Relaxed structures from a DFT study of these cases:
- methoxo(methyl)bis(methylcyclopentadienyl)hafnium adsorbed on a full inhibitor layer of butanethiol (bound by BuSH → C4H9S* + ½ H2; 6.1 per nm²) on bare W(110)
- the reaction Hf(MeCp)2Me(OMe) → C14H19HfO* + H* (by C-H scission; Hf(MeCp)2Me(OMe) = methoxo(methyl)bis(methylcyclopentadienyl)hafnium) at a full inhibitor layer of butanethiol (bound by BuSH → C4H9S* + ½ H2; 6.1 per nm²) on bare W(110)
- the reaction Hf(MeCp)2Me(OMe) → Hf(MeCp)2(OMe)* + Me* (Hf(MeCp)2Me(OMe) = methoxo(methyl)bis(methylcyclopentadienyl)hafnium) at a full inhibitor layer of butanethiol (bound by BuSH → C4H9S* + ½ H2; 6.1 per nm²) on bare W(110)
- the reaction [C4H9S]* + Hf(MeCp)2Me(OMe) → Me* + [C4H9S]Hf(MeCp)2(OMe) (Hf(MeCp)2Me(OMe) = methoxo(methyl)bis(methylcyclopentadienyl)hafnium) at a full inhibitor layer of butanethiol (bound by BuSH → C4H9S* + ½ H2; 6.1 per nm²) on bare W(110)
- methoxo(methyl)bis(methylcyclopentadienyl)hafnium adsorbed on a full inhibitor layer of butanethiol (bound by BuSH → C4H9S* + ½ H2; 6.1 per nm²), less one molecule per cell, on bare W(110)
- the reaction Hf(MeCp)2Me(OMe) → C14H19HfO* + H* (by C-H scission; Hf(MeCp)2Me(OMe) = methoxo(methyl)bis(methylcyclopentadienyl)hafnium) at a full inhibitor layer of butanethiol (bound by BuSH → C4H9S* + ½ H2; 6.1 per nm²), less one molecule per cell, on bare W(110)
- the reaction [C4H9S]* + Hf(MeCp)2Me(OMe) → Me* + [C4H9S]Hf(MeCp)2(OMe) (Hf(MeCp)2Me(OMe) = methoxo(methyl)bis(methylcyclopentadienyl)hafnium) at a full inhibitor layer of butanethiol (bound by BuSH → C4H9S* + ½ H2; 6.1 per nm²), less one molecule per cell, on bare W(110)
- the reaction Hf(MeCp)2Me(OMe) → Hf(MeCp)2(OMe)* + Me* (Hf(MeCp)2Me(OMe) = methoxo(methyl)bis(methylcyclopentadienyl)hafnium) at a full inhibitor layer of butanethiol (bound by BuSH → C4H9S* + ½ H2; 6.1 per nm²), less one molecule per cell, on bare W(110)

They can include metastable forms and reference structures, such as a clean host or a free molecule. Learned potentials proposed many of the starting structures, and made any amorphous part.

A slab (C32H72S8W84), relaxed in r2SCAN+rVV10 with the first 42 atoms held:
196
Lattice="12.9382 0 0 -5.9863 11.47 0 0 0 27.5" pbc="T T F"
W 3.862 0.273 6
W 11.586 0.819 6
W 6.373 1.365 6
W 1.159 1.912 6
W 8.883 2.458 6
W 3.669 3.004 6
W -1.545 3.55 6
W 6.179 4.096 6
W 0.965 4.643 6
W 8.69 5.189 6
W 3.476 5.735 6
W -1.738 6.281 6
W 5.986 6.827 6
W 0.772 7.374 6
W 8.497 7.92 6
W 3.283 8.466 6
W -1.931 9.012 6
W 5.793 9.558 6
W 0.579 10.104 6
W -4.635 10.651 6
W 3.09 11.197 6
W 0 0 8.235
W 7.724 0.546 8.235
W 2.51 1.092 8.235
W 10.235 1.639 8.235
W 5.021 2.185 8.235
W -0.193 2.731 8.235
W 7.531 3.277 8.235
W 2.317 3.823 8.235
W 10.042 4.37 8.235
W 4.828 4.916 8.235
W -0.386 5.462 8.235
W 7.338 6.008 8.235
W 2.124 6.554 8.235
W -3.09 7.101 8.235
W 4.635 7.647 8.235
W -0.579 8.193 8.235
W 7.145 8.739 8.235
W 1.931 9.285 8.235
W -3.283 9.832 8.235
W 4.441 10.378 8.235
W -0.772 10.924 8.235
W 3.849 0.275 10.452
W 11.574 0.815 10.471
W 6.38 1.357 10.465
W 1.167 1.928 10.488
W 8.882 2.466 10.475
W 3.681 3.006 10.459
W -1.535 3.562 10.488
W 6.173 4.098 10.468
W 0.958 4.633 10.48
W 8.693 5.181 10.462
W 3.465 5.73 10.496
W -1.747 6.286 10.461
W 5.985 6.823 10.469
W 0.773 7.365 10.49
W 8.487 7.918 10.456
W 3.279 8.472 10.452
W -1.923 9.004 10.45
W 5.792 9.547 10.471
W 0.579 10.106 10.464
W -4.641 10.647 10.466
W 3.094 11.197 10.487
W 7.71 0.566 12.628
W 2.518 1.08 12.62
W 5.013 2.17 12.641
W -0.251 2.651 12.64
W 7.328 6.007 12.639
W 2.161 6.622 12.611
W -3.102 7.097 12.639
W -0.563 8.194 12.641
W 7.151 8.723 12.633
W -3.271 9.805 12.631
W 10.236 1.618 12.713
W 7.531 3.271 12.677
W 10.026 4.346 12.668
W 4.818 4.925 12.657
W -0.418 5.469 12.742
W 4.62 7.645 12.678
W 1.913 9.266 12.671
W 4.454 10.373 12.683
W -0.784 10.915 12.652
W 6.968 11.434 12.652
W 2.329 3.811 12.777
S 0.56 4.034 14.427
S 4.092 3.456 14.504
S -1.544 6.918 14.515
S 6.266 7.264 14.47
S 0.777 10.636 14.471
S -4.296 11.041 14.457
S 10.044 0.17 14.717
S 8.919 3.478 14.708
H 12.247 0.832 15.528
H 8.304 5.663 15.608
H 3.488 0.513 15.744
H -1.353 9.039 15.664
H 6.691 9.269 15.75
H 5.538 4.877 15.834
C 2.413 0.453 15.941
H 7.455 1.051 15.854
H 1.995 1.463 15.937
C 11.349 0.436 16.007
C 8.884 4.821 15.994
C -1.039 8.03 15.951
H 0.054 7.998 15.981
H 7.97 8.057 15.975
C 6.887 8.216 15.962
C 6.885 0.144 16.073
C 4.6 4.363 16.059
H 9.923 5.149 16.08
H 0.764 5.646 16.145
C 0.333 4.64 16.158
H -0.753 4.727 16.248
H 3.819 5.115 16.211
H 5.844 0.412 16.276
H 5.575 10.903 16.392
H 10.964 2.384 16.846
H 2.557 10.606 16.974
C 10.823 1.331 17.12
H 5.632 2.792 17.088
H 1.994 3.676 17.127
H 5.117 7.861 17.12
H -3.521 10.137 17.135
H 9.74 1.191 17.212
H 3.892 2.692 17.218
H 0.478 2.785 17.224
C 4.73 3.399 17.221
H -2.768 7.642 17.159
C -1.676 7.567 17.242
C 6.203 7.743 17.227
C 1.504 10.803 17.196
C -3.906 11.163 17.209
C 0.913 3.788 17.262
H 7.284 4.242 17.315
C 8.376 4.304 17.331
H 1.012 9.828 17.258
H -4.994 11.074 17.299
H -1.456 6.506 17.404
H 6.387 6.67 17.363
H 8.738 3.282 17.495
H 8.54 6.222 18.304
H -1.432 9.416 18.332
H 6.485 9.573 18.315
H 3.736 0.387 18.394
H 7.784 1.059 18.449
H -0.387 1.179 18.411
C 7.355 0.053 18.535
C 2.641 0.372 18.453
C 11.466 1.036 18.472
H 2.325 1.421 18.457
H 5.553 4.891 18.539
C 8.842 5.184 18.488
H 9.937 5.192 18.494
H -0.102 8.289 18.514
C -1.195 8.352 18.459
H 7.775 8.417 18.54
C 6.684 8.506 18.458
C 4.774 4.122 18.564
C 0.619 4.438 18.616
H 1.06 5.443 18.63
H -0.465 4.584 18.706
H 3.832 4.665 18.709
H 5.332 11.445 18.705
H 6.292 0.201 18.756
H 11.002 2.95 19.388
H 3.104 10.634 19.484
C 10.883 1.883 19.593
H 5.989 2.67 19.612
H 9.814 1.687 19.702
C 5.023 3.17 19.725
H -2.891 7.852 19.72
C 6.027 8.025 19.745
H 4.938 8.087 19.674
C 2.035 10.768 19.677
C -3.792 11.173 19.746
H 4.257 2.392 19.769
H 0.68 2.64 19.832
H 2.21 3.515 19.768
C 1.126 3.637 19.807
C -1.799 7.827 19.756
H 1.593 9.776 19.799
H -3.48 10.127 19.777
H -4.882 11.193 19.838
C 8.333 4.737 19.85
H 7.246 4.804 19.912
H -1.504 6.789 19.927
H 6.284 6.983 19.949
H 8.606 3.698 20.05
H 2.614 0.204 20.621
H 11.358 1.672 20.553
H -1.477 8.414 20.618
H 6.344 8.62 20.604
H 1.932 11.298 20.625
H 5.028 3.692 20.684
H 0.882 4.134 20.749
H 8.749 5.352 20.651

A slab (C46H92HfOS8W84), relaxed in r2SCAN+rVV10 with the first 42 atoms held:
232
Lattice="12.9382 0 0 -5.9863 11.47 0 0 0 32.5" pbc="T T F"
W 3.862 0.273 6
W 11.586 0.819 6
W 6.373 1.365 6
W 1.159 1.912 6
W 8.883 2.458 6
W 3.669 3.004 6
W -1.545 3.55 6
W 6.179 4.096 6
W 0.965 4.643 6
W 8.69 5.189 6
W 3.476 5.735 6
W -1.738 6.281 6
W 5.986 6.827 6
W 0.772 7.374 6
W 8.497 7.92 6
W 3.283 8.466 6
W -1.931 9.012 6
W 5.793 9.558 6
W 0.579 10.104 6
W -4.635 10.651 6
W 3.09 11.197 6
W 0 0 8.235
W 7.724 0.546 8.235
W 2.51 1.092 8.235
W 10.235 1.639 8.235
W 5.021 2.185 8.235
W -0.193 2.731 8.235
W 7.531 3.277 8.235
W 2.317 3.823 8.235
W 10.042 4.37 8.235
W 4.828 4.916 8.235
W -0.386 5.462 8.235
W 7.338 6.008 8.235
W 2.124 6.554 8.235
W -3.09 7.101 8.235
W 4.635 7.647 8.235
W -0.579 8.193 8.235
W 7.145 8.739 8.235
W 1.931 9.285 8.235
W -3.283 9.832 8.235
W 4.441 10.378 8.235
W -0.772 10.924 8.235
W 8.874 2.466 10.446
W 8.484 7.92 10.447
W -4.628 10.648 10.445
W 3.856 0.276 10.451
W 11.575 0.821 10.481
W 6.378 1.354 10.454
W 1.163 1.911 10.488
W 3.677 3.002 10.463
W -1.543 3.563 10.486
W 6.172 4.096 10.453
W 0.976 4.657 10.516
W 8.689 5.185 10.454
W 3.468 5.721 10.509
W -1.744 6.29 10.454
W 5.979 6.822 10.472
W 0.771 7.359 10.502
W 3.276 8.441 10.473
W -1.924 9.003 10.451
W 5.794 9.573 10.485
W 0.579 10.093 10.462
W 3.094 11.202 10.483
W 7.718 0.558 12.61
W 2.516 1.085 12.627
W 5.02 2.162 12.641
W -0.227 2.683 12.607
W 7.522 3.269 12.643
W 10.032 4.366 12.64
W 4.854 4.872 12.641
W 7.341 6.002 12.647
W -3.103 7.087 12.629
W -0.585 8.193 12.621
W 7.156 8.72 12.619
W -3.281 9.813 12.615
W 4.419 10.305 12.624
W -0.79 10.921 12.641
W 10.192 1.645 12.721
W -0.413 5.462 12.743
W 4.66 7.616 12.693
W 1.901 9.275 12.68
W -5.967 11.436 12.748
W 2.323 3.777 12.77
W 2.159 6.674 12.892
H 3.878 6.249 13.722
S 11.21 0.277 14.429
S 0.501 3.983 14.445
S 4.133 3.419 14.534
S -1.609 6.937 14.532
S 6.391 7.32 14.501
S 0.805 10.598 14.45
S -4.174 11.045 14.498
S 8.988 3.228 14.593
C 2.005 6.778 15.167
H 0.936 6.974 15.262
H 2.114 5.702 15.362
H 3.284 9.486 15.541
H 8.599 5.372 15.63
H -1.742 9.085 15.629
H 3.671 0.53 15.687
H 6.978 1.175 15.71
H 5.879 4.62 15.719
H 8.082 8.498 15.76
C 7.293 0.15 15.929
C 2.607 0.477 15.936
H -0.155 1.191 15.932
H 2.206 1.494 15.933
C -1.292 8.138 15.942
H 8.383 0.112 15.96
C 4.868 4.32 16.008
C 9.122 4.478 15.98
C 7.042 8.24 15.98
H -0.212 8.275 16.016
H 6.439 9.149 16.007
C 11.932 0.534 16.121
H 10.181 4.731 16.06
C -0.003 4.263 16.211
H 4.263 5.218 16.154
H -1.005 3.834 16.268
H -0.074 5.348 16.29
C 2.705 7.462 16.301
C 3.257 8.799 16.377
H 6.324 11.016 16.386
H 10.831 2.144 17.027
H 5.6 2.608 17.078
H 1.948 3.985 17.062
H -0.42 11.162 17.112
H 10.061 0.578 17.198
C 11.032 1.083 17.204
C 4.845 3.394 17.211
H 7.53 6.561 17.229
C -1.873 7.588 17.228
H -2.968 7.659 17.198
H 0.885 9.985 17.246
H -3.199 10.213 17.183
C 0.67 11.056 17.18
C -3.655 11.209 17.23
H 0.876 2.611 17.271
H 8.765 2.844 17.344
H 3.882 2.874 17.253
C 0.911 3.705 17.274
C 8.578 3.922 17.286
H 7.491 4.039 17.309
H -1.644 6.52 17.315
H 5.857 7.095 17.35
C 6.89 7.449 17.263
H -4.731 11.043 17.342
C 2.892 6.888 17.543
C 3.764 9.024 17.625
H 2.609 5.877 17.804
H 4.275 9.918 17.959
H 7.068 1.358 18.327
H 8.253 8.739 18.319
C 7.177 0.274 18.433
C 2.847 0.498 18.445
H 3.931 0.617 18.362
H 2.44 1.513 18.425
H 9.138 5.687 18.391
H -1.47 9.38 18.361
H 8.255 0.086 18.49
H -0.2 1.248 18.513
C 5.066 4.122 18.536
H 10.29 4.388 18.479
C 9.214 4.601 18.496
H 5.96 4.752 18.473
C 3.521 7.843 18.463
H -0.237 8.144 18.494
C -1.322 8.3 18.458
C 7.255 8.313 18.468
H 6.568 9.168 18.492
C 11.708 0.882 18.563
C 0.494 4.238 18.647
H 4.238 4.817 18.695
H 0.624 5.326 18.658
H 5.804 11.275 18.75
H -0.578 4.062 18.785
H 4.448 7.457 18.954
H 6.041 2.501 19.591
H 11.036 2.64 19.638
H 2.345 3.681 19.621
H 9.929 1.282 19.733
C 10.986 1.554 19.719
C 5.185 3.163 19.713
C -1.956 7.799 19.744
H -3.033 7.98 19.748
C 0.503 11.267 19.704
H -0.571 11.459 19.668
H 4.295 2.534 19.799
C 1.269 3.609 19.795
C 8.617 4.167 19.827
H 7.951 6.769 19.822
C 7.216 7.574 19.798
H 0.634 10.188 19.836
H -3.071 10.304 19.84
C -3.501 11.305 19.767
H 1.027 2.549 19.909
H 8.603 3.079 19.918
H 7.588 4.514 19.93
H -1.805 6.722 19.853
H -4.586 11.205 19.867
H 6.238 7.122 19.977
H 3.05 10.865 20.201
H 5.432 9.663 20.395
H 6.881 0.3 20.591
H 2.847 0.417 20.618
Hf 2.883 7.801 20.633
H 7.435 8.243 20.635
H -1.528 8.291 20.619
H 11.414 1.268 20.682
H 5.307 3.693 20.658
H 1.053 4.104 20.743
H 9.187 4.566 20.671
H 3.46 5.124 20.785
O 1.115 7.14 20.965
C 3.357 10.202 20.99
C 4.615 9.569 21.095
H 4.961 5.895 21.312
H -0.458 5.907 21.438
C 3.872 5.96 21.358
C 0.268 6.567 21.922
C 2.563 9.778 22.085
C 4.589 8.741 22.24
H 1.542 10.072 22.282
H 3.583 5.792 22.403
H -0.286 7.339 22.465
H 0.844 5.976 22.643
H 5.39 8.103 22.582
C 3.323 8.874 22.866
H 1.808 8.035 24.14
C 2.885 8.212 24.131
H 3.39 7.256 24.278
H 3.119 8.842 24.993

A slab (C46H92HfOS8W84), relaxed in r2SCAN+rVV10 with the first 42 atoms held:
232
Lattice="12.9382 0 0 -5.9863 11.47 0 0 0 32.5" pbc="T T F"
W 3.862 0.273 6
W 11.586 0.819 6
W 6.373 1.365 6
W 1.159 1.912 6
W 8.883 2.458 6
W 3.669 3.004 6
W -1.545 3.55 6
W 6.179 4.096 6
W 0.965 4.643 6
W 8.69 5.189 6
W 3.476 5.735 6
W -1.738 6.281 6
W 5.986 6.827 6
W 0.772 7.374 6
W 8.497 7.92 6
W 3.283 8.466 6
W -1.931 9.012 6
W 5.793 9.558 6
W 0.579 10.104 6
W -4.635 10.651 6
W 3.09 11.197 6
W 0 0 8.235
W 7.724 0.546 8.235
W 2.51 1.092 8.235
W 10.235 1.639 8.235
W 5.021 2.185 8.235
W -0.193 2.731 8.235
W 7.531 3.277 8.235
W 2.317 3.823 8.235
W 10.042 4.37 8.235
W 4.828 4.916 8.235
W -0.386 5.462 8.235
W 7.338 6.008 8.235
W 2.124 6.554 8.235
W -3.09 7.101 8.235
W 4.635 7.647 8.235
W -0.579 8.193 8.235
W 7.145 8.739 8.235
W 1.931 9.285 8.235
W -3.283 9.832 8.235
W 4.441 10.378 8.235
W -0.772 10.924 8.235
W 3.848 0.275 10.449
W 8.486 7.918 10.446
W -1.929 9.002 10.447
W 11.571 0.812 10.462
W 6.379 1.354 10.457
W 1.164 1.924 10.473
W 8.884 2.464 10.467
W 3.676 3.008 10.465
W -1.537 3.561 10.474
W 6.174 4.092 10.46
W 0.98 4.663 10.515
W 8.687 5.181 10.457
W 3.47 5.728 10.511
W -1.741 6.288 10.456
W 5.98 6.821 10.476
W 0.771 7.364 10.5
W 3.274 8.45 10.478
W 5.789 9.552 10.464
W 0.577 10.095 10.46
W -4.645 10.647 10.461
W 3.097 11.197 10.485
W 7.704 0.568 12.61
W 2.518 1.08 12.617
W 5.008 2.165 12.643
W -0.252 2.644 12.607
W 10.034 4.35 12.642
W 4.846 4.87 12.648
W 7.332 6.01 12.644
W -3.107 7.09 12.627
W -0.583 8.194 12.628
W 7.158 8.726 12.626
W -3.278 9.81 12.63
W -0.796 10.914 12.639
W -5.962 11.439 12.65
W 10.229 1.626 12.728
W 7.526 3.264 12.665
W -0.411 5.462 12.725
W 4.651 7.647 12.691
W 1.896 9.278 12.671
W 4.467 10.374 12.663
W 2.312 3.782 12.758
W 2.159 6.685 12.901
H 3.875 6.269 13.719
S 0.461 3.961 14.422
S 4.113 3.424 14.539
S -1.608 6.939 14.52
S 6.365 7.336 14.495
S 0.763 10.634 14.457
S -4.287 11.048 14.459
S 8.972 3.367 14.629
S 10.186 0.172 14.72
C 1.96 6.71 15.174
H 0.882 6.875 15.241
H 2.093 5.635 15.359
H 12.27 1.151 15.516
H -1.74 9.066 15.647
H 3.091 9.465 15.612
H 3.519 0.56 15.697
H 6.593 1.167 15.741
H 8.414 5.48 15.672
H 5.844 4.599 15.769
H 8.019 8.46 15.841
C 2.45 0.475 15.919
H 2.014 1.476 15.924
C 7.021 0.19 15.983
C 11.52 0.498 15.97
C 4.821 4.32 16.032
C 8.99 4.614 16.005
C -1.316 8.108 15.96
C 6.965 8.224 16.016
H 6.386 9.149 16.029
H 8.105 0.289 16.075
H 10.03 4.93 16.104
H -0.235 8.221 16.064
H -1.119 3.789 16.173
C -0.119 4.228 16.162
H 4.227 5.23 16.152
H -0.198 5.312 16.243
H 5.995 10.999 16.171
C 2.606 7.402 16.332
C 3.092 8.76 16.43
H 1.818 3.938 17.031
H 10.764 2.158 17.128
H 5.472 2.592 17.124
H -3.037 7.61 17.149
H -3.342 10.193 17.144
C 10.917 1.079 17.243
H 0.726 2.58 17.239
C 4.747 3.405 17.243
C 0.776 3.671 17.24
C -1.943 7.552 17.222
H 0.696 9.961 17.246
C 0.421 11.02 17.207
H -0.673 11.069 17.15
C -3.818 11.18 17.197
H 3.764 2.922 17.277
H 8.663 2.896 17.267
C 8.478 3.977 17.29
H -1.704 6.486 17.32
H 7.356 6.512 17.259
H 5.699 7.102 17.335
C 6.745 7.42 17.282
H -4.894 10.994 17.284
H 9.917 0.655 17.4
H 7.393 4.09 17.35
C 2.799 6.822 17.57
C 3.579 8.994 17.685
H 2.556 5.797 17.817
H 4.046 9.908 18.031
H -0.161 1.168 18.338
C 2.658 0.464 18.427
H 3.741 0.602 18.356
H 6.788 1.319 18.367
H 2.236 1.473 18.412
H 8.109 8.673 18.38
H -1.627 9.346 18.375
H 7.996 0.07 18.522
C 6.913 0.237 18.469
C 11.76 0.797 18.484
H 10.222 4.362 18.459
C 9.147 4.563 18.528
H 5.9 4.721 18.519
H 9.057 5.654 18.515
C 3.377 7.794 18.507
H -0.362 8.146 18.538
C -1.449 8.271 18.471
C 7.104 8.256 18.509
H 6.427 9.117 18.543
C 4.982 4.127 18.571
C 0.365 4.225 18.604
H 0.485 5.314 18.592
H 5.872 11.18 18.593
H 4.181 4.854 18.725
H -0.703 4.039 18.759
H 4.308 7.439 19.01
H 2.234 3.715 19.563
H 5.901 2.489 19.652
H 11.14 2.481 19.703
C -2.104 7.747 19.737
H -3.186 7.892 19.712
C 0.251 11.218 19.741
C -3.69 11.254 19.741
H -0.825 11.395 19.711
C 11.174 1.391 19.755
H 4.151 2.553 19.814
H 8.618 2.915 19.832
C 5.053 3.166 19.75
C 1.162 3.627 19.753
C 8.598 4.008 19.834
H -1.92 6.676 19.85
H 7.762 6.673 19.842
C 7.04 7.49 19.824
H -3.245 10.26 19.81
H -4.774 11.136 19.832
H 10.152 1.044 19.916
H 0.938 2.566 19.887
H 0.398 10.142 19.873
H 7.563 4.316 19.992
H 6.054 7.049 19.983
H 2.784 10.832 20.223
H 5.204 9.7 20.391
H 6.627 0.256 20.627
H 2.643 0.366 20.599
H 11.757 1.116 20.638
H -1.717 8.251 20.624
H 5.161 3.696 20.697
H 0.951 4.134 20.696
H 9.182 4.351 20.693
Hf 2.71 7.763 20.668
H 7.257 8.141 20.675
H 3.338 5.103 20.83
O 0.945 7.087 20.985
C 3.122 10.179 21.01
C 4.398 9.582 21.101
C 3.708 5.942 21.427
H 4.799 5.896 21.435
H -0.622 5.847 21.455
C 0.093 6.516 21.94
C 2.353 9.738 22.117
C 4.41 8.759 22.249
H 1.327 10.005 22.325
H 3.37 5.764 22.455
H -0.471 7.289 22.471
H 5.232 8.145 22.585
H 0.667 5.935 22.672
C 3.148 8.858 22.891
H 1.685 7.932 24.167
C 2.746 8.188 24.164
H 3.318 7.275 24.331
H 2.924 8.848 25.017

A slab (C32H72S8W84), relaxed in r2SCAN+rVV10 with the first 42 atoms held:
196
Lattice="12.9382 0 0 -5.9863 11.47 0 0 0 27.5" pbc="T T F"
W 3.862 0.273 6
W 11.586 0.819 6
W 6.373 1.365 6
W 1.159 1.912 6
W 8.883 2.458 6
W 3.669 3.004 6
W -1.545 3.55 6
W 6.179 4.096 6
W 0.965 4.643 6
W 8.69 5.189 6
W 3.476 5.735 6
W -1.738 6.281 6
W 5.986 6.827 6
W 0.772 7.374 6
W 8.497 7.92 6
W 3.283 8.466 6
W -1.931 9.012 6
W 5.793 9.558 6
W 0.579 10.104 6
W -4.635 10.651 6
W 3.09 11.197 6
W 0 0 8.235
W 7.724 0.546 8.235
W 2.51 1.092 8.235
W 10.235 1.639 8.235
W 5.021 2.185 8.235
W -0.193 2.731 8.235
W 7.531 3.277 8.235
W 2.317 3.823 8.235
W 10.042 4.37 8.235
W 4.828 4.916 8.235
W -0.386 5.462 8.235
W 7.338 6.008 8.235
W 2.124 6.554 8.235
W -3.09 7.101 8.235
W 4.635 7.647 8.235
W -0.579 8.193 8.235
W 7.145 8.739 8.235
W 1.931 9.285 8.235
W -3.283 9.832 8.235
W 4.441 10.378 8.235
W -0.772 10.924 8.235
W 3.849 0.275 10.451
W 11.574 0.814 10.47
W 6.38 1.357 10.465
W 1.167 1.928 10.487
W 8.882 2.466 10.476
W 3.681 3.006 10.459
W -1.535 3.562 10.487
W 6.174 4.098 10.468
W 0.958 4.633 10.48
W 8.693 5.181 10.461
W 3.465 5.73 10.497
W -1.747 6.286 10.461
W 5.985 6.823 10.469
W 0.773 7.365 10.49
W 8.487 7.918 10.457
W 3.279 8.471 10.451
W -1.923 9.004 10.451
W 5.792 9.546 10.471
W 0.579 10.105 10.463
W -4.641 10.648 10.467
W 3.094 11.196 10.488
W 7.71 0.564 12.628
W 2.518 1.081 12.62
W 5.014 2.169 12.639
W -0.252 2.652 12.64
W 7.328 6.007 12.639
W 2.161 6.622 12.612
W -3.103 7.096 12.639
W -0.563 8.195 12.641
W 7.15 8.723 12.635
W -3.271 9.806 12.632
W 10.237 1.619 12.711
W 7.532 3.272 12.678
W 10.025 4.345 12.67
W 4.818 4.926 12.657
W -0.419 5.469 12.742
W 4.62 7.645 12.678
W 1.913 9.266 12.672
W 4.454 10.373 12.682
W -0.783 10.915 12.651
W 6.969 11.433 12.652
W 2.329 3.811 12.776
S 0.562 4.033 14.425
S 4.092 3.455 14.502
S -1.543 6.915 14.515
S 6.264 7.258 14.47
S 0.777 10.633 14.469
S -4.293 11.05 14.457
S 10.047 0.173 14.716
S 8.918 3.478 14.711
H 12.247 0.854 15.52
H 8.298 5.661 15.612
H -1.34 9.035 15.664
H 3.486 0.516 15.756
H 5.537 4.873 15.835
H 6.668 9.261 15.758
C 2.41 0.453 15.948
H 7.454 1.042 15.863
H 1.991 1.463 15.947
C -1.028 8.026 15.949
C 11.354 0.447 16.002
C 8.882 4.822 15.996
H 0.064 7.989 15.973
H 7.957 8.059 15.984
C 6.873 8.209 15.967
C 6.887 0.132 16.076
C 4.598 4.361 16.057
H 9.92 5.154 16.077
H 0.777 5.646 16.141
C 0.341 4.643 16.156
H -0.744 4.736 16.246
H 3.817 5.113 16.208
H 5.845 0.395 16.285
H 5.593 10.917 16.384
H 10.955 2.39 16.846
H 2.565 10.59 16.962
C 10.824 1.335 17.118
H 5.623 2.784 17.085
H 1.999 3.679 17.13
H 5.101 7.814 17.106
H -3.528 10.133 17.135
H 9.742 1.185 17.213
H 3.882 2.695 17.219
H 0.484 2.785 17.218
C 4.724 3.396 17.22
H -2.754 7.633 17.158
C -1.663 7.565 17.242
C 6.188 7.723 17.226
C 1.511 10.785 17.192
C -3.912 11.159 17.212
C 0.918 3.789 17.26
H 7.29 4.233 17.323
C 8.382 4.306 17.336
H 1.019 9.809 17.252
H -5 11.071 17.302
H -1.436 6.506 17.408
H 6.395 6.655 17.366
H 8.753 3.288 17.504
H 8.533 6.231 18.297
H -1.431 9.42 18.323
H 6.419 9.561 18.311
H 3.73 0.379 18.4
H -0.383 1.197 18.407
C 7.371 0.028 18.536
C 2.635 0.364 18.459
H 7.793 1.037 18.451
C 11.472 1.044 18.468
H 2.32 1.413 18.466
H 5.562 4.883 18.533
C 8.842 5.197 18.488
H 9.938 5.212 18.492
H -0.095 8.302 18.514
C -1.187 8.358 18.456
C 6.634 8.498 18.461
C 4.778 4.12 18.562
C 0.617 4.436 18.614
H 1.052 5.442 18.629
H 7.724 8.429 18.563
H -0.468 4.575 18.702
H 3.84 4.67 18.71
H 5.348 11.451 18.7
H 6.308 0.167 18.769
H 10.998 2.951 19.392
H 3.133 10.616 19.461
C 10.883 1.883 19.593
H 5.986 2.659 19.606
H 4.875 8.056 19.648
H 9.814 1.683 19.697
C 5.025 3.167 19.723
H -2.883 7.851 19.716
C 5.963 8.009 19.737
C 2.067 10.742 19.668
C -3.799 11.161 19.749
H 4.252 2.396 19.772
H 0.687 2.638 19.83
H 2.211 3.522 19.768
C 1.126 3.637 19.806
C -1.79 7.835 19.754
H 1.632 9.746 19.788
H -3.485 10.116 19.776
H -4.888 11.179 19.839
H 7.252 4.813 19.917
C 8.339 4.754 19.854
H -1.489 6.799 19.931
H 6.23 6.971 19.947
H 8.622 3.719 20.06
H 2.606 0.189 20.627
H 11.356 1.668 20.553
H 8.752 5.378 20.65
H -1.475 8.429 20.614
H 6.255 8.611 20.6
H 1.971 11.266 20.621
H 5.038 3.691 20.682
H 0.877 4.132 20.746
